{"formula": "bare TiN(100) surface versus an amorphous SiO2 surface with 4.1 OH per nm²", "case": "initial uptake of RuO4 after the inhibitor isopropanol (100 Pa; a full layer wherever it stays), precursor pressure of 10 Pa", "xc": "transition-state theory on rev-vdW-DF2//r2SCAN+rVV10 (no better than guessing on published processes)", "remark": "this method missed its lab check on sticking probabilities; first steps on ideal surfaces, not a film's selectivity; one patch of a glass that a learned potential made; the limits are for a further step that takes 1 s or no time; the slab has a lower form; this approach missed its lab check on selectivity; uptake on SiO2 is rough; uptake on TiN(100) is rough", "lower limit of log10 of the uptake rate on TiN(100) over that on SiO2 (150 °C)": 12.2, "lower limit of log10 of the uptake rate on TiN(100) over that on SiO2 (250 °C)": 10.7, "lower limit of log10 of the uptake rate on TiN(100) over that on SiO2 (350 °C)": 9.6, "upper limit of log10 of the uptake rate on TiN(100) over that on SiO2 (150 °C)": 24.7, "upper limit of log10 of the uptake rate on TiN(100) over that on SiO2 (250 °C)": 23.1, "upper limit of log10 of the uptake rate on TiN(100) over that on SiO2 (350 °C)": 21.9}